When Zn2Ge2P3Bi (space group C2) is calculated with PET-OMAD-S (machine-learned potential), the volume is 22.0 Å³ per atom.
When CaScRh2 (space group P4/mmm) (on the lattice of CaYRh2) is calculated with hybrid DFT (HSE06) (remark: doubtful), the density of states within about 0.2 eV of the Fermi level is 0.339 states/eV per atom and the mean Fermi velocity is 6.614 10⁵ m/s.
We ran DFT (r2SCAN) on Sn₄CuZn₃Sc₄ (space group Imm2, no. 44) and found that its density is 6.475 g/cm³, its mean distance to the nearest neighbour is 2.752 Å, its lattice constant a is 4.532 Å, its lattice constant b is 13.23 Å, its lattice constant c is 7.823 Å and its mean distance from the Cu site to its 3 nearest neighbours is 2.579 Å.
When Hf₂CdZnMg₂O₈ (space group Imm2, no. 44) is calculated with optB86b-vdW, the computed band gap is 3.05 eV.